DFT results

DFT-r2SCAN predicts that V-phase Sc$_2$AlSi$_2$ has a volume per atom of 17.3 Å3/atom.
DFT-r2SCAN gives Zr4NiP (space group P4/nbm) a volume per atom of 18.6 Å3/atom.